- InAl₂P₃ (P3m1): LDA lowest optical phonon at the zone centre (negative if imaginary) 64.18 cm⁻¹, mean electronic relative permittivity 9.073